Computed values

r2SCAN gives Mg3AgIn (Pm-3m) a density of states within about 0.4 eV of the Fermi energy of 0.312 states/eV per atom.